{"compound": "ScNiSb", "space_group": "F-43m", "system": "on the lattice of YNiSb", "method": "GGA-PBEsol", "mean distance to the nearest neighbour [Å]": 2.716, "mean distance from the Sc site to its 4 nearest neighbours [Å]": 2.716}